Simulation summary

PET-OMAD-S (machine-learned potential) predicts that AuBaLaTe₃ (space group No. 11) has an arithmetic mean of the Voigt and Reuss shear moduli of 13.53 GPa, a modulus of elasticity (Hill average) of 35.65 GPa, a ν_H of 0.318, a polycrystalline longitudinal elastic wave velocity v_l of 2.719 km s⁻¹, an isotropic aggregate V_S of 1.406 km s⁻¹ and a Debye temperature from elastic constants of 143.8 K.

MACE-MPA-0 (machine-learned potential) predicts that AuCl₂IK₄ (space group No. 10) has an arithmetic mean of the Voigt and Reuss shear moduli of 6.81 GPa, a modulus of elasticity (Hill average) of 17.79 GPa, a maximum phonon frequency at Γ (simulation cell) of 136.3 cm⁻¹, a ν_H of 0.307, a polycrystalline longitudinal elastic wave velocity v_l of 2.825 km s⁻¹ and an isotropic aggregate V_S of 1.491 km s⁻¹.

PET-OMat-S+D3(BJ) (machine-learned potential) gives As₆Ga₅In (space group No. 156) an arithmetic mean of the Voigt and Reuss shear moduli of 34.27 GPa, a modulus of elasticity (Hill average) of 87.03 GPa, a single-crystal elastic constant C11 of 110.5 GPa, a single-crystal elastic constant C12 of 44.87 GPa, a single-crystal elastic constant C13 of 29.86 GPa and a single-crystal elastic constant C33 of 137.8 GPa.

PET-OMat-S (machine-learned potential) gives BaCuInSi2 (space group I-4m2) an arithmetic mean of the Voigt and Reuss shear moduli of 20.96 GPa, a modulus of elasticity (Hill average) of 56.49 GPa, a single-crystal elastic constant C11 of 81.59 GPa, a single-crystal elastic constant C12 of 49.86 GPa, a single-crystal elastic constant C13 of 48.95 GPa and a single-crystal elastic constant C33 of 100.9 GPa.

rVV10 predicts that HfS₄Sn (space group No. 12) has an arithmetic mean of the Voigt and Reuss shear moduli of 20.04 GPa, a modulus of elasticity (Hill average) of 50.84 GPa and a ν_H of 0.268.

PBEsol predicts that Ga₂MgTe₄ (space group No. 82) has an arithmetic mean of the Voigt and Reuss shear moduli of 15.59 GPa, a modulus of elasticity (Hill average) of 39.60 GPa, a single-crystal elastic constant C11 of 40.96 GPa, a single-crystal elastic constant C12 of 17.22 GPa, a single-crystal elastic constant C13 of 25.16 GPa and a single-crystal elastic constant C33 of 44.75 GPa.

PET-OMat-S (machine-learned potential) predicts that SrPtTe (space group I41md) has an arithmetic mean of the Voigt and Reuss shear moduli of 18.50 GPa, a modulus of elasticity (Hill average) of 50.30 GPa, a single-crystal elastic constant C11 of 88.16 GPa, a single-crystal elastic constant C12 of 32.09 GPa, a single-crystal elastic constant C13 of 47.88 GPa and a single-crystal elastic constant C33 of 116.2 GPa.

PET-MAD-S 1.6 (machine-learned potential) gives AsGa₂InP₂ (space group No. 119) an arithmetic mean of the Voigt and Reuss shear moduli of 38.85 GPa, a modulus of elasticity (Hill average) of 97.73 GPa, a single-crystal elastic constant C11 of 126.0 GPa, a single-crystal elastic constant C12 of 24.56 GPa, a single-crystal elastic constant C13 of 50.18 GPa and a single-crystal elastic constant C33 of 103.7 GPa.

rVV10 gives nickel indium sulfide (space group No. 12) an arithmetic mean of the Voigt and Reuss shear moduli of 17.75 GPa, a modulus of elasticity (Hill average) of 46.51 GPa, a maximum phonon frequency at Γ (simulation cell) of 342.8 cm⁻¹, a largest local spin magnetic moment μ_spin of 1.222 Bohr magnetons and a ν_H of 0.310.

LDA+SOC predicts that AsAuIn₂Te₂ (space group No. 119) has an arithmetic mean of the Voigt and Reuss shear moduli of 17.98 GPa, a modulus of elasticity (Hill average) of 48.73 GPa, a single-crystal elastic constant C11 of 81.69 GPa, a single-crystal elastic constant C12 of 38.40 GPa, a single-crystal elastic constant C13 of 48.41 GPa and a single-crystal elastic constant C33 of 71.17 GPa.

EAM (force field) predicts that CoPt (space group No. 51) (remark: not the ground state) has an arithmetic mean of the Voigt and Reuss shear moduli of 51.89 GPa, a modulus of elasticity (Hill average) of 144.5 GPa, a maximum phonon frequency at Γ (simulation cell) of 258.3 cm⁻¹, a ν_H of 0.393, a polycrystalline longitudinal elastic wave velocity v_l of 4.210 km s⁻¹ and an isotropic aggregate V_S of 1.769 km s⁻¹. As measured, CoPt (phase not stated) has a Young's modulus of 196.13 GPa (tempered after quenching, partly ordered).

PET-OMat-S (machine-learned potential) gives Ge₃SnZr₈ (space group No. 107) an arithmetic mean of the Voigt and Reuss shear moduli of 39.43 GPa, a modulus of elasticity (Hill average) of 105.8 GPa, a maximum phonon frequency at Γ (simulation cell) of 256.2 cm⁻¹, a ΔE_mix vs. P4/nmm Zr₂Ge and P4/nmm Zr₂Sn of 15.16 meV atom⁻¹, a ν_H of 0.341 and a polycrystalline longitudinal elastic wave velocity v_l of 4.827 km s⁻¹.